We ran r2SCAN+rVV10 shifted to the HSE06 gap on PaTl3Po4 (Cmmm) and found that its refractive index at 589 nm (along a) is 3.67, its refractive index at 589 nm (along b) is 3.78 and its refractive index at 589 nm (along c) is 3.59.

We ran r2SCAN+rVV10 shifted to the HSE06 gap on C12H12N2O2S2Zn (Fdd2) and found that its refractive index at 589 nm (along a) is 1.85, its refractive index at 589 nm (along b) is 2.27 and its refractive index at 589 nm (along c) is 1.99.